Calculated properties

formula, symmetry, system, functional, remark, result
"hydroxylated monoclinic HfO2(-111) surface (2.3 terminal OH/nm², 2.3 bridging OH/nm²)", -, "surface Hf atom (bonded to 6 O, and to N of the adsorbate; 1.8 Å below the adsorbate-free surface's top heavy atom) beside intact adsorbed SiH3(NMe2), coverage 0.76 per nm²", HSE06 ΔSCF on r2SCAN+rVV10 geometries, "its lab check passed, but had no case like this; its calibration, in a metal, may not carry over; less sure for a transition metal in a compound", "E_B(Hf 4f7/2) (adsorbate-free surface E_vac = 0, calibrated to one experimental line) 21.42 eV"
amorphous In-Ga-Zn-O (In:Ga:Zn = 1:1:2), -, "In atom (bonded to 5 O at 2.06 to 2.41 Å), defect-free, quenched sample 8", LAK on r2SCAN geometries, "such values missed their lab check, which had only other elements; a learned potential made the glass", QCC C_Q for In-115 -215 MHz
"O-substituted ZrN(100) (9.5 N per nm² replaced, starting from the bare surface)", -, "reaction N(surface) + H2O(g) + 1/2 H2(g) → O(surface) + NH3(g), 0.84 nm² cell", rev-vdW-DF2//r2SCAN+rVV10, not checked against measurements, "mean reaction energy between zero coverage and this coverage 0.00 eV; coverage-averaged reaction energy, 7.2 nm⁻² → this coverage 0.20 eV"
Mo2C, Pbcn, "solute Pd atoms, rich limits set by the pure elements or spontaneous vacancies, ignoring other compounds", RPBE on r2SCAN geometries, the same calculation in r2SCAN missed its lab check, "equilibrium activation energy for diffusion by the Mo vacancy mechanism, relative to its most stable site (Mo-rich limit) 4.82 eV; Q (V_Mo mechanism, equilibrium, C-rich, from the most stable site) 4.55 eV"
*Al(C2H5)Cl2 → *AlCl2 + *C2H5 on the Al-terminated (10-11) facet of Ni2Al3, -, -, rev-vdW-DF2, this method puts whole depositions too far uphill, "reaction energy relative to isolated adsorbed species, without coadsorbate interactions 0.24 eV"
Al8SbAs7, F-43m, "La_Al center, an ordered alloy, on the 16e site with 4 As neighbours at a mean 2.48 Å, with the pure elements as reservoirs", HSE, a lower state may be missing; a hybrid suits this metal reservoir poorly; not checked against measurements, "formation energy (E_F = E_g/2) -0.13 eV; most stable charge state with the Fermi level at midgap 0.00 e; formation energy (charge 0, Fermi level at VBM) -0.13 eV"
reaction MoO(acac)2(OH)* + H* → MoO(acac)2* + H2O* on Mo(111), -, acac: acetylacetonate, RPBE//rev-vdW-DF2, "close to its periodic image, so may depend on the cell's size; the barrier may be far too high, as the path may not begin at the reactant's lowest pose; only an estimate, as no saddle converged", activation barrier from reactants adsorbed at infinite separation 2.90 eV
α-cristobalite SiO2(101) surface with 4.9 single silanol groups per nm², -, "band of the bend of OH bonded to Si (mixed with the Si-O stretch of O bonded to Hf and Si; the higher in wavenumber of 2 such; one mode per cell) at the reacting site before the step O-Hf(C5H5)(OH)2* + H2O → O-Hf(OH)3* + CpH (earlier: HfCp(NMe2)3 binds at O-H and loses NMe2 as HNMe2, then H2O replaces the grafted group's NMe2 with OH, releasing HNMe2 (twice)), 1.6 nm² cell", rev-vdW-DF2, not checked against measurements, "integrated IR absorption intensity per cell, polarised along the surface normal 90 km/mol"
wurtzite GaN with Ca on 12.5% of the cation sites and Ge on 12.5% of the cation sites, -, "stress-free, one quasi-random Ga36Ca6Ge6N48 cell", DFT-LDA, not checked against measurements, cell parameter a 3.220 Å; unit-cell dimension along the c axis 5.202 Å
diffusion of the interstitial N along the coincidence interface of NiAl(110) with Si-terminated 3C-SiC(111), -, "matched at 10:14 surface cells, rotated by 10.9°, SiC strained by 1.4% and -0.6%", RPBE, the same calculation in r2SCAN missed its lab check; an idealized interface, energy of the defect at the boundary minus that of the same defect in bulk NiAl -2.67 eV
MgO, -, "Ti_Mg–Va_O pair, charge 0, spin 1, about C4v symmetry, nucleus: O with 5 Mg at 2.08 to 2.12 Å and 1 Ti at 2.14 Å, 2.14 Å from the atom with the most spin, mean of 4 alike", HSE, -, principal component of A(¹⁷O) with the smallest absolute value 1.64 MHz; oxygen-17 hyperfine interaction tensor eigenvalue with the middle absolute value 2.26 MHz; ¹⁷O principal hyperfine coupling constant (largest in magnitude) -5.61 MHz; core correction A_1c to the ¹⁷O Fermi-contact hyperfine coupling 1.06 MHz
"RuAl(100) surface reaction CH3CCHCCH2* → CH2CCHCCH2* + H* (Al-terminated slab, 7.4 at./nm² of preadsorbed Al)", -, 1.07 nm² cell, RPBE//rev-vdW-DF2, not checked against measurements, "reaction energy relative to isolated adsorbed species, without coadsorbate interactions 0.38 eV"
GaP, F-43m, "substitutional Si on the P site at the P-core 90° Shockley partial, Burgers vector 1/6⟨112⟩, line along ⟨110⟩, glide plane (111), core structure: glide set, with the double-period reconstruction, one defect per 15.4 Å of line", r²SCAN, -, "Si nearest-neighbour distance at the dislocation core (q = -1) 2.31 Å; Löwdin atomic charge of Si at the dislocation core (defect charge state -1) 0.07 e; distance from the dislocation core center to the most stable site, q = -1 0.6 Å; excess Voronoi cell volume in the defect-free core at its preferred segregation site (charge state -1) -0.3 %"
HfO2/SiO2 (IL)/Si(110), -, O atom (bonded to 2 Hf at 1.89 to 2.06 Å with an angle of 132°; 3.4 Å from the defect's centre; 3.2 Å into the amorphous HfO2 from the SiO2/HfO2 interface nearest the channel's lower face) at interstitial H (charge -1; 3.7 Å into the amorphous HfO2 from the SiO2/HfO2 interface nearest the channel's lower face) in a stack, HSE, one small model of the interface; includes a wider rearrangement of the stack, IAO partial charge on O in the ground state -0.74 e
GaN, -, "Re_Ga center, charge +2, spin 1, about C3v symmetry, nucleus: Re with 4 N at 1.91 to 1.94 Å, part of the defect and with the most spin", HSE, "transition-metal guests' couplings missed their lab check; the orbital term is left out, and may be large", anisotropic ¹⁸⁷Re hyperfine constant b (A∥ = a + 2b) 23.6 MHz
dissociation of adsorbed SiH3CH3 into SiH2CH3* and H* on Si-terminated NiSi2(111) bearing 7.8 CO per nm², -, 1.15 nm² cell, RPBE//rev-vdW-DF2, the layer has a lower arrangement that the search missed; the surface itself rearranges; the layer is metastable; it binds differently on the clean surface, difference in gas-referenced transition-state energy between the covered and clean surfaces (covered − clean) 0.13 eV
amorphous Al2O3 film on amorphous InGaZnO4, -, In atom (bonded to 4 O at 2.03 to 2.11 Å and 1 F at 2.28 Å; bonded to the added F; 1.3 Å into the amorphous InGaZnO4 from the interface) at an O vacancy with added H and F (charge +2; 0.1 Å into the amorphous Al2O3 from the interface) in a stack, r2SCAN ΔSCF on HSE06 geometries, atoms' shifts narrowly missed their lab check; one small model of the interface; includes a wider rearrangement of the stack, In 3d binding energy shift with respect to the same atom without the defect 0.24 eV
bond-breaking step that turns adsorbed SiClF3 into adsorbed SiF3 plus chlorine adatom on Co/Si-terminated CoSi2(110), -, -, harmonic transition-state theory on r2SCAN+rVV10//rev-vdW-DF2, the same calculation in rev-vdW-DF2 missed its lab check on barriers, "decadic logarithm of the forward rate coefficient in s⁻¹ at 200 °C 5.8; decadic logarithm of the forward rate coefficient in s⁻¹ at 300 °C 6.8; decadic logarithm of the forward rate coefficient in s⁻¹ at 400 °C 7.6; log₁₀(k_−1/s⁻¹), reverse step, per site with θ = 1 for each reacting adsorbate, T = 300 °C -0.7; log10 of the reactive sticking coefficient at 300 °C -5.8"
CHC(CF3)O* + O* → CC(CF3)O* + OH* step on the (100) surface of Ir, -, -, RPBE//rev-vdW-DF2, -, activation barrier from reactants adsorbed at infinite separation 0.77 eV
AlAs, -, "Si_Al–Si_Al pair, charge 0, Cs symmetry, local vibrational mode: the 2nd highest of 6 found about its light atoms, in a phonon gap", RPBE at r2SCAN's lattice, "its lab check passed, but had no case like this; the defect has a further local mode, which wasn't calculated", "ω_harm (64-site cell, 1 k-point) 320 cm-1"
amorphous gallium-zinc oxide (5:1 Ga:Zn), -, "O atom (bonded to 3 Ga; 2.78 Å from the defect) at an O vacancy with one H 2.2 Å away (charge -1; as H on metal; the missing O was bonded to 2 Ga and 1 Zn; the metals nearest to the vacant site are Ga at 1.6 Å, Ga at 1.7 Å, Zn at 2.4 Å, Ga at 3.0 Å and Ga at 3.1 Å)", r²SCAN, "not checked against measurements; a learned potential made the glass; metals trap two of the electrons; without the cell's charged background, about 0.2 eV higher per unit of positive charge; with the core hole its sign may differ", "O 1s binding energy shift without final-state effects, relative to the O average in the defect-free film 0.34 eV; initial-state O 1s core-level binding energy shift relative to the same atom in the defect-free structure -0.06 eV"
SiH4 on Si-terminated tetragonal MoSi2(112) in the presence of preadsorbed bromine (6.5 × 10¹⁴ atoms/cm²), -, 1.24 nm² cell, RPBE//rev-vdW-DF2, the same calculation in rev-vdW-DF2 missed its lab check on clean surfaces; the surface itself rearranges; the layer has a lower arrangement that the search missed, energy of adsorption (negative = exothermic) 0.30 eV; weakening of adsorption relative to the clean surface (positive if weaker) 0.19 eV
adsorbate-free Co (0001) facet, -, "Ru atom (bonded to 7 C, and to Co of the surface) of intact adsorbed tricarbonyl(1,3-cyclohexadiene)ruthenium, coverage 1.19 per nm²", r2SCAN+rVV10, -, d_min(Ru–C) 1.98 Å; maximum Ru–C bond length 2.26 Å; ruthenium–cobalt bond distance to the surface 2.57 Å; perpendicular height above the outermost heavy atom of the adsorbate-free substrate 2.2 Å
O vacancy with added Cl near the interface of orthorhombic HfO2(100) on amorphous SiO2, -, 0.3 Å into the orthorhombic HfO2 from interface 1, HISS, one site in one model; the passivant doesn't stay bonded at the defect; includes a wider rearrangement of the stack; its depth differs with its charge; the same calculation in HSE06 missed its lab check, "E(+3/+1) − E_v, orthorhombic HfO2 2.06 eV"
β-Ga2O3, C2/m, "Ge_Ga–Zn_Ga pair, charge 0, on the Ga site with 4 O at 1.84 to 1.87 Å", r²SCAN, "such values missed their lab check, which had only other elements", Ga 2p E_B(defective) − E_B(pristine) in the initial-state picture for an atom 3.6 Å from the defect centre -0.08 eV; Ga 2p E_B(defective) − E_B(pristine) in the initial-state picture for an atom 4.2 Å from the defect centre -0.17 eV; Ga 2p E_B(defective) − E_B(pristine) in the initial-state picture for an atom 4.5 Å from the defect centre -0.26 eV; Ga 2p E_B(defective) − E_B(pristine) in the initial-state picture for an atom 4.6 Å from the defect centre 0.24 eV
(010)-cut slab of θ-Al2O3 (C2/m) with 9 cationic layers and vacuum on both sides, -, "indexed on a 11.8 × 2.9 × 5.6 Å cell, bare", r2SCAN+rVV10, not checked against measurements; the k-mesh can miss a band edge, electron affinity measured from the bulk E_C to the mean of the two surface vacuum levels 2.95 eV
diffusion of the pair of substitutional S and a vacancy on Si sites along the (103)[010] symmetric tilt grain boundary in C11b WSi2, -, -, r²SCAN, not checked against measurements, energy of the defect at the boundary minus that of the same defect in bulk WSi2 -1.23 eV
"SiH(NMe2)3 adsorbed on hydroxylated wurtzite ZnO(0001), with 5.6 bridging OH per nm²", -, "coverage 0.92 per nm², intact", r2SCAN+rVV10, the slab has an unscreened polarization field; a bond of the surface opens, Bader net charge on the adsorbed molecule or its fragments 0.19 e; vacuum level shift upon adsorption 0.73 eV
Mo substituting for Ni at the Σ3 (111)[1-10] symmetric tilt grain boundary in CsCl-type NiAl, -, 3.52 solute atoms per nm², r2SCAN + Landauer transport, this method missed its lab check on pure metals' clean boundaries; may not be converged, impurity-induced excess boundary resistance (resistance × area) 0.408 fΩ m²; Sharvin-corrected specific resistance 1.11 fΩ m²; mean electron reflectance 54.5 %; areal Landauer conductance 0.4919 ×10¹⁵ S/m²
3C-SiC, -, "Co_Si center, 3C polytype, charge -1, spin 2, about D2d symmetry, nucleus: C with 4 Si at 1.88 to 1.90 Å, 4.76 Å from the atom with the most spin, mean of 4 alike", HSE, -, A_iso(¹³C) 2.90 MHz; ¹³C anisotropic hyperfine parameter b (A∥ = a + 2b) 0.60 MHz; local spin population from Voronoi analysis 0.018 electrons; spin-up minus spin-down s occupation in the atom's PAW sphere 0.002 electrons; N_p↑ − N_p↓ in the atom's PAW sphere 0.010 electrons
the aqueous cleavage of the Ti-O bond of TiF3-OTi(OH)3 (a cluster model of TiO2) by H3PO4, -, "3 further explicit waters, etchant at 1 mol/L, a path on which the metal first binds the new group", ωB97M-V/SMD//B3LYP-D4, "this method missed its lab check; includes the metal's uptake of water; the metal may hold too few waters; forms with a further bridge, which can be much lower, were left out", ΔG of the product complex vs. separated reactants (25 °C) -30.3 kJ/mol
BN (boron nitride), "F-43m, no. 216", "Zn dopant on a B site, net spin 1 μB at charge 0 and 0 μB at charge -1", DD-r2SCAN, -, mass-weighted atomic displacement between the relaxed 0 and -1 charge states 0.52 amu^½ Å; peak atomic displacement for the 0/-1 charge-state pair 0.05 Å